crystal; space group; method; site moments (Mn) [μB]; site moments (Re) [μB]
trigonal Ac3MnN8Re2; P-3m1, no. 164; r²SCAN; 3.83; -0.06